Computed values

According to r2SCAN, the (1 1 0) face of manganese palladium antimonide MnPdSb4 (space group P2/m, No. 10) (outermost layer 2 Sb, subsurface MnPd) has a work function of 4.7 eV. At the r2SCAN level, the (1 0 0) face of LaMgRh intermetallic (space group Pnma, No. 62) (outermost layer Mg, subsurface La) shows an outer atoms move out from slab middle (Mg) of 0.08 Å. According to HSE06, the C–Y complex (CAl–YAl) in sapphire (aluminum oxide) (remark: C_Al–Y_Al(-5) can rearrange into a lower defect; C_Al–Y_Al(-5) has rearranged away from the named sites; the host may rearrange around C_Al–Y_Al(-5); C_Al–Y_Al(-5) may not be converged) has a net spin moment (charge -5) of 0 μB. At the r2SCAN+U level, the (1 1 1) face of strontium cobalt tantalum oxide Sr2CoTaO6 (space group Fm-3m, No. 225) (outermost layer half a layer of Co, subsurface SrO3) shows a filled surface states above valence top of 0.11 eV, an empty surface states below conduction bottom of 0.91 eV and a tensile surface stress averaged over directions of -2.2 N/m.